formula; system; theory; remark; result
reaction Al(MeCp)(CH3)2* → Al(MeCp)(CH3)* + CH3* on Al/Sc-terminated Al3Sc(111); -; harmonic transition-state theory on RPBE//rev-vdW-DF2; -; "log10 of the forward rate constant in s⁻¹ at 200 °C 7.2; log10 of the forward rate constant in s⁻¹ at 300 °C 8.1; log10 of the forward rate constant in s⁻¹ at 400 °C 8.7; log10 of the backward rate constant in site⁻¹ s⁻¹ at 300 °C and unit coverages 8.1; common logarithm of the reaction probability per molecule striking the surface from the gas at 300 °C -10.8"
the reaction Al(CH3CH(CH2)CH3)2* + NiCl2* → Al(CH3CH(CH2)CH3)2Cl* + NiCl* on Al/Ni-terminated NiAl(110); -; harmonic transition-state theory on RPBE//rev-vdW-DF2; the saddle has no imaginary mode on a rigid slab; "log10 of the forward rate constant in s⁻¹ at 200 °C, per site at unit coverages 5.9; log10 of the forward rate constant in s⁻¹ at 300 °C, per site at unit coverages 7.1; log10 of the forward rate constant in s⁻¹ at 400 °C, per site at unit coverages 7.8; log10 of the backward rate constant in site⁻¹ s⁻¹ at 300 °C and unit coverages 8.5"
the reaction MoO2Cl2* + SiCl3* → MoO2Cl* + SiCl4* on Si-terminated hexagonal MoSi2(10-11); -; harmonic transition-state theory on RPBE//rev-vdW-DF2; "the surface itself rearranges; close to its periodic image, so may depend on the cell's size; only an estimate, as no saddle converged; further bonds break past the saddle"; "log10 of the forward rate constant in s⁻¹ at 200 °C, per site at unit coverages 0.8; log10 of the forward rate constant in s⁻¹ at 300 °C, per site at unit coverages 2.8; log10 of the forward rate constant in s⁻¹ at 400 °C, per site at unit coverages 4.3; log10 of the backward rate constant in site⁻¹ s⁻¹ at 300 °C and unit coverages 1.0"
the reaction PO* → O* + P* on Al-terminated θ-CuAl2(001); -; harmonic transition-state theory on RPBE//rev-vdW-DF2; the surface itself rearranges; "log10 of the forward rate constant in s⁻¹ at 200 °C 8.1; log10 of the forward rate constant in s⁻¹ at 300 °C 8.9; log10 of the forward rate constant in s⁻¹ at 400 °C 9.6; log10 of the backward rate constant in site⁻¹ s⁻¹ at 300 °C and unit coverages -5.9"
reaction of adsorbed cyclo[C(C(CH)(CH3))CHCHC(CH3)CHCH] with adsorbed O to adsorbed cyclo[C(C(CH)(CH3))CHCHC(CH2)CHCH] and OH on Ru(10-11); -; harmonic transition-state theory on rev-vdW-DF2; this method missed its lab check on barriers; "log10 of the forward rate constant in s⁻¹ at 200 °C, per site at unit coverages 2.9; log10 of the forward rate constant in s⁻¹ at 300 °C, per site at unit coverages 4.6; log10 of the forward rate constant in s⁻¹ at 400 °C, per site at unit coverages 5.8; log10 of the backward rate constant in site⁻¹ s⁻¹ at 300 °C and unit coverages 4.4"
Rh(acac)2 → Rh(CH3C(O)CHC(CH2)O)(acac) + H (all species adsorbed on Rh(111)); acac: acetylacetonate; harmonic transition-state theory on optB88-vdW//rev-vdW-DF2; the same calculation in rev-vdW-DF2 missed its lab check on barriers; "log10 of the forward rate constant in s⁻¹ at 200 °C 9.9; log10 of the forward rate constant in s⁻¹ at 300 °C 10.6; log10 of the forward rate constant in s⁻¹ at 400 °C 11.1; log10 of the backward rate constant in site⁻¹ s⁻¹ at 300 °C and unit coverages 6.6"
reaction Ti(C2H5)F3* + H* → TiF3* + C2H6* on Al-terminated Al3Ti(110); -; harmonic transition-state theory on optB88-vdW//rev-vdW-DF2; the same calculation in rev-vdW-DF2 missed its lab check on barriers; "log10 of the forward rate constant in s⁻¹ at 200 °C, per site at unit coverages 5.5; log10 of the forward rate constant in s⁻¹ at 300 °C, per site at unit coverages 6.9; log10 of the forward rate constant in s⁻¹ at 400 °C, per site at unit coverages 7.9; log10 of the backward rate constant in site⁻¹ s⁻¹ at 300 °C and unit coverages 5.6"
the reaction SiH2OH* → SiH2* + OH* on Mo(111); -; harmonic transition-state theory on RPBE//rev-vdW-DF2; -; "log10 of the forward rate constant in s⁻¹ at 200 °C 8.7; log10 of the forward rate constant in s⁻¹ at 300 °C 9.6; log10 of the forward rate constant in s⁻¹ at 400 °C 10.2; log10 of the backward rate constant in site⁻¹ s⁻¹ at 300 °C and unit coverages 7.7"